interstitial W in amorphous HfO$_2$, in the +6 charge state, mean over the most stable site of each cell
functional: r²SCAN
remark: this method missed its lab check; a learned potential made the glass
minimum interatomic distance to W: 1.80 Å